Computed values

## p(2×2)-O on Ir(111) at a quarter monolayer in fcc hollows, band of the C-C stretch of CH bonded to two C and Ir (mixed with the bend of CH bonded to two C and Ir; the lower in wavenumber of 2 such; one mode per cell) at the reacting site after the step RuCp2 → Ru(C5H5)* + C5H5*, 1.0 nm² cell
r²SCAN+rVV10 results
remark: not checked against measurements; the product may have lower forms
infrared intensity (per cell, field normal to the surface): 0.2 km/mol

## β-Si3N4(0001) with 6.0 NH2/nm² and 6.0 NH/nm², band of the rock of NH2 bonded to Si (mixed with the Si-N stretch of NH bonded to Hf and Si; the lower in wavenumber of 2 such; one mode per cell) at the reacting site after the step N-H* + HfCp(NMe2)3 → N-Hf(C5H5)(NMe2)2* + HNMe2, 1.5 nm² cell
rev-vdW-DF2 results
remark: not checked against measurements; the product may have lower forms
infrared intensity (per cell, field normal to the surface): 150 km/mol

## amorphous SiO2 with 4.1 OH per nm², band of the antisymmetric Si-O stretch of O bonded to two Si (one mode per cell) at the reacting site before the step O-H* + O-SiMe2(NMe2)* → (O)2SiMe2* + HNMe2 (earlier: SiMe2(NMe2)2 binds at O-H and loses NMe2 as HNMe2), 1.5 nm² cell
GGA-PBEsol results
remark: not checked against measurements; one small patch, and a learned potential made the glass
infrared intensity (per cell, field normal to the surface): 210 km/mol

## 4H-SiC(0001) with 1 ML of OH atop the surface Si atoms, band of the Si-O stretch of O bonded to Hf and Si (mixed with the Si-O stretch of OH bonded to Si; one mode per cell) at the reacting site after the step O-H* + HfCl4 → O-HfCl3* + HCl, 1.0 nm² cell
r²SCAN+rVV10 results
remark: not checked against measurements; an idealized termination; the product may have lower forms
infrared intensity (per cell, field normal to the surface): 320 km/mol

## fluorinated monoclinic HfO2(-111), with 18.3 F per nm², band of the Hf-F stretch of F bonded to three Hf (mixed with the skeletal bend at Hf bonded to four F and three O; skeletal bend at Hf bonded to five F and three O; 3 modes per cell), 1.3 nm² cell
rev-vdW-DF2 results
remark: not checked against measurements; less sure, as it couples to atoms that were held
infrared intensity (per cell, field normal to the surface): 0.1 km/mol

## W(110), with half a layer of O in threefold hollows (2×1), band of the antisymmetric W-O stretch of O bonded to three W (the higher in wavenumber of 2 such; 8 modes per cell), 1.1 nm² cell
rev-vdW-DF2 results
remark: not checked against measurements
infrared intensity (per cell, field normal to the surface): 0.8 km/mol

## amorphous InGaZnO4 with 6.9 OH per nm², band of the umbrella of CH3 bonded to C (3 modes per cell) at the reacting site before the step O-SiH2(NHtBu)* + H2O → O-SiH2(OH)* + tBuNH2 (earlier: SiH2(NHtBu)2 binds at O-H and loses NHtBu as tBuNH2), 1.2 nm² cell
GGA-PBEsol results
remark: not checked against measurements; one small patch, and a learned potential made the glass
infrared intensity (per cell, field normal to the surface): 17 km/mol

## otherwise H-passivated (110) surface of Ge, band of the torsion of SiH bonded to Ge (mixed with the bend of H bonded to Ge and Si; one mode per cell) at the reacting site after the step SiH3* → SiH* + H2(g) (at two bonded surface atoms (Ge-SiH3 and Ge-H)), 1.4 nm² cell
r²SCAN+rVV10 results
remark: not checked against measurements; the product may have lower forms
infrared intensity (per cell, field normal to the surface): 0.2 km/mol

## Si(100)-(2×1), with one H on each dimer atom, band of the bend of CH bonded to two C (the 6th highest in wavenumber of 9 such; one mode per cell) at the reacting site after the step Si-H* + SiPh(OMe)3 → Si-SiPh(OMe)2* + MeOH, 1.2 nm² cell
r²SCAN+rVV10 results
remark: not checked against measurements; the product may have lower forms
infrared intensity (per cell, field normal to the surface): 0.0 km/mol

## Ru(0001) with no preadsorbed species, band of the symmetric C-H stretch of CH2 bonded to C and Ru (one mode per cell) at the reacting site after the step Pt(MeCp)Me3 → C9H15Pt* + H* (Pt(MeCp)Me3 dissociates at a C-H bond of the ring's methyl), 1.0 nm² cell
rev-vdW-DF2 results
remark: not checked against measurements; the product may have lower forms
infrared intensity (per cell, field normal to the surface): 0.8 km/mol

## Mo(110) with no preadsorbed species, band of the symmetric C-H stretch of CH3 bonded to Al (one mode per cell) at the reacting site after the step AlMe2(OiPr) → AlMe(OiPr)* + Me*, 1.1 nm² cell
rev-vdW-DF2 results
remark: not checked against measurements; the product may have lower forms
infrared intensity (per cell, field normal to the surface): 7.7 km/mol

## clean α-Al2O3(0001) surface, band of the antisymmetric Si-C stretch of CH3 bonded to Si (mixed with the rock of CH3 bonded to Si; the lower in wavenumber of 2 such; one mode per cell) at the reacting site after the step SiMe2(NMe2)2 → SiMe2(NMe2)* + NMe2*, 1.4 nm² cell
r²SCAN+rVV10 results
remark: not checked against measurements; other bonds also changed, which the equation doesn't show; the product may have lower forms
infrared intensity (per cell, field normal to the surface): 1.0 km/mol